Computed values

According to transition-state theory on RPBE//r2SCAN+rVV10, the reaction O-SnCl3* + H2O → O-SnCl2(OH)* + HCl (co-reactant's ligand exchange; following O-H* + SnCl4 → O-SnCl3* + HCl; the grafted Sn is bonded to one O of the surface) on α-cristobalite SiO2(101) with a single-silanol density of 4.9 nm⁻² (periodic cell with a 1.63 nm² cross section) (remark: r2SCAN+rVV10 missed its lab check on barriers) has a log10 of the rate of crossing the barrier in s⁻¹ (from the gas at 1 Torr, per free site, 200 °C) of -0.7, a log10 of the rate of crossing the barrier in s⁻¹ (from the gas at 1 Torr, per free site, 300 °C) of -0.3, a log10 of the rate of crossing the barrier in s⁻¹ (from the gas at 1 Torr, per free site, 400 °C) of -0.1, a log10 of the rate constant of crossing the barrier in s⁻¹ (from the adsorbed state, 100 °C) of 2.0, a log10 of the rate constant of crossing the barrier in s⁻¹ (from the adsorbed state, 200 °C) of 4.1 and a log10 of the rate constant of crossing the barrier in s⁻¹ (from the adsorbed state, 300 °C) of 5.5.